LAK on r2SCAN geometries predicts that an O atom (bonded to 1 In and 3 Ga; 2.56 Å from the defect) at interstitial H (charge -1; as H on metal; nearest metals Ga at 1.6 Å, Ga at 2.0 Å, Ga at 2.8 Å, In at 3.2 Å and In at 3.2 Å) in a-In-Ga-O (cation ratio In:Ga = 1:1) (remark: such values missed their lab check; a learned potential made the glass; usually not the lowest form at this charge) has a ¹⁷O quadrupolar coupling constant C_Q of 3.40 MHz.
HSE06 on r2SCAN geometries gives an O atom (bonded to 1 In, 1 Ga and 1 Zn; 3.58 Å from the defect) at an O vacancy holding one H (charge +1; as H on metal; the missing O was bonded to 1 In, 1 Ga and 1 Zn; nearest metals Zn at 2.0 Å, Ga at 2.0 Å, In at 2.5 Å, Ga at 2.7 Å and Ga at 3.1 Å) in amorphous InGaZnO₄ (remark: such values missed their lab check; a learned potential made the glass) a ¹⁷O quadrupolar coupling constant C_Q of 5.17 MHz.
LAK on r2SCAN geometries gives an O atom (bonded to 3 Ga; 3.47 Å from the defect) at interstitial H (charge -1; as a hydroxyl; nearest metals Ga at 2.4 Å, Ga at 2.4 Å, Zn at 2.9 Å, Ga at 2.9 Å and Ga at 3.3 Å) in a-Ga-Zn-O (cation ratio Ga:Zn = 5:1) (remark: such values missed their lab check; a learned potential made the glass; metals trap two of the electrons, and in HSE06 such forms are almost never as stable as charge +1) a ¹⁷O quadrupolar coupling constant C_Q of 5.75 MHz.
HSE06 on r2SCAN geometries predicts that an O atom (bonded to 1 In and 3 Zn; 3.94 Å from the defect) at interstitial H (charge -1; as a hydroxyl; nearest metals Zn at 2.3 Å, In at 2.5 Å, In at 2.8 Å, Zn at 2.8 Å and Ga at 3.1 Å) in amorphous InGaZnO_x (In/Ga/Zn molar ratio 1/1/2) (remark: such values missed their lab check; a learned potential made the glass; it may ionize in a larger cell; metals trap two of the electrons, and in HSE06 such forms are almost never as stable as charge +1; includes a lasting rearrangement of the glass) has a ¹⁷O quadrupolar coupling constant C_Q of -2.90 MHz.